With binary-encounter-Bethe (BEB) theory on G0W0 levels//ωB97X-D3(BJ), we obtain for gaseous YCp2(SH) (name: bis(cyclopentadienyl)(sulfanyl)yttrium) (remark: not checked against measurements) a total electron-impact ionization cross section at 10 eV of 1.22 Å², a total electron-impact ionization cross section at 12 eV of 3.58 Å², a total electron-impact ionization cross section at 15 eV of 7.74 Å², a total electron-impact ionization cross section at 20 eV of 14.9 Å², a total electron-impact ionization cross section at 30 eV of 24.7 Å² and a total electron-impact ionization cross section at 50 eV of 32.2 Å².

With binary-encounter-Bethe (BEB) theory on G0W0 levels//ωB97X-D3(BJ), we obtain for gaseous HfCp2Me2 (name: bis(cyclopentadienyl)dimethylhafnium) (remark: not checked against measurements) a total electron-impact ionization cross section at 10 eV of 1.04 Å², a total electron-impact ionization cross section at 12 eV of 3.15 Å², a total electron-impact ionization cross section at 15 eV of 7.48 Å², a total electron-impact ionization cross section at 20 eV of 15.4 Å², a total electron-impact ionization cross section at 30 eV of 26.6 Å² and a total electron-impact ionization cross section at 50 eV of 35.0 Å².

Calculations on gaseous FeF2(CO)2 (name: dicarbonyldifluoroiron) with binary-encounter-Bethe (BEB) theory on G0W0 levels//ωB97X-D3(BJ) (remark: not checked against measurements) yield a total electron-impact ionization cross section at 10 eV of 0.0275 Å², a total electron-impact ionization cross section at 12 eV of 0.120 Å², a total electron-impact ionization cross section at 15 eV of 0.679 Å², a total electron-impact ionization cross section at 20 eV of 2.39 Å², a total electron-impact ionization cross section at 30 eV of 5.88 Å² and a total electron-impact ionization cross section at 50 eV of 9.54 Å².

Calculations on gaseous LaI2(OH) (name: hydroxodiiodolanthanum) with binary-encounter-Bethe (BEB) theory on G0W0 levels//ωB97X-D3(BJ) (remark: not checked against measurements) yield a total electron-impact ionization cross section at 10 eV of 0.413 Å², a total electron-impact ionization cross section at 12 eV of 2.95 Å², a total electron-impact ionization cross section at 15 eV of 6.72 Å², a total electron-impact ionization cross section at 20 eV of 11.2 Å², a total electron-impact ionization cross section at 30 eV of 16.2 Å² and a total electron-impact ionization cross section at 50 eV of 19.2 Å².

Calculations on gaseous Ge(SiH3)4 (name: tetrakis(silyl)germane) with binary-encounter-Bethe (BEB) theory on G0W0 levels//ωB97X-D3(BJ) (remark: not checked against measurements) yield a total electron-impact ionization cross section at 10 eV of 0.0695 Å², a total electron-impact ionization cross section at 12 eV of 1.32 Å², a total electron-impact ionization cross section at 15 eV of 4.97 Å², a total electron-impact ionization cross section at 20 eV of 11.2 Å², a total electron-impact ionization cross section at 30 eV of 18.9 Å² and a total electron-impact ionization cross section at 50 eV of 23.0 Å².

With binary-encounter-Bethe (BEB) theory on G0W0 levels//ωB97X-D3(BJ), we obtain for gaseous Ga(MeCp) (name: (methylcyclopentadienyl)gallium) (remark: not checked against measurements) a total electron-impact ionization cross section at 10 eV of 0.749 Å², a total electron-impact ionization cross section at 12 eV of 1.92 Å², a total electron-impact ionization cross section at 15 eV of 4.00 Å², a total electron-impact ionization cross section at 20 eV of 8.01 Å², a total electron-impact ionization cross section at 30 eV of 13.5 Å² and a total electron-impact ionization cross section at 50 eV of 17.7 Å².

With binary-encounter-Bethe (BEB) theory on G0W0 levels//ωB97X-D3(BJ), we obtain for gaseous ZnEt(iPr) (name: ethyl(isopropyl)zinc) (remark: not checked against measurements) a total electron-impact ionization cross section at 10 eV of 0.266 Å², a total electron-impact ionization cross section at 12 eV of 0.832 Å², a total electron-impact ionization cross section at 15 eV of 2.76 Å², a total electron-impact ionization cross section at 20 eV of 6.80 Å², a total electron-impact ionization cross section at 30 eV of 12.6 Å² and a total electron-impact ionization cross section at 50 eV of 17.3 Å².

Calculations on gaseous PdCl2(tmeda) (name: dichloro(tetramethylethylenediamine)palladium) with binary-encounter-Bethe (BEB) theory on Hartree-Fock orbitals with an ωB97M-V threshold (remark: not checked against measurements; its ionization threshold is unsure) yield a total electron-impact ionization cross section at 10 eV of 0.356 Å², a total electron-impact ionization cross section at 12 eV of 1.77 Å², a total electron-impact ionization cross section at 15 eV of 4.53 Å², a total electron-impact ionization cross section at 20 eV of 10.7 Å², a total electron-impact ionization cross section at 30 eV of 20.3 Å² and a total electron-impact ionization cross section at 50 eV of 28.8 Å².